First-principles data

- triclinic Ca1 O6 Pb1 Zr2 (No. 1): DD-r2SCANH with spin-orbit coupling computed band gap 4.81 eV
- monoclinic Hf1 Te3 (No. 11): rev-vdW-DF2 computed band gap 0.00 eV
- Cu5O2(AsO4)2 (P-1): HSE06, on the structure from r2SCAN+U electronic permittivity in HSE06 3.91
- hexagonal PtPb(21-30) surface: r²SCAN work function 4.29 eV